Formula, Case, Method, Remark, Energy of reaction with all species adsorbed separately [eV]
reaction Co(CH3C(CH2)CH3)(tmeda)Cl* → Co(tmeda)Cl* + CH3C(CH2)CH3* on Al/Co-terminated CoAl(110), tmeda: tetramethylethylenediamine, RPBE//rev-vdW-DF2, this method puts whole depositions too far uphill; a bond is so stretched that an adsorbate may be little more than its pieces, -1.42